{"compound": "hexagonal lanthanum oxide", "system": "substitutional nickel impurity at the lanthanum site (Ni_{La}), charge state 0, total spin 3/2, approximate point group C3v", "method": "PBEsol on HSE06 geometries", "net spin on all the La atoms [electrons]": 0.05, "net spin on all the Ni atoms [electrons]": 1.83, "net spin on all the O atoms [electrons]": 1.12}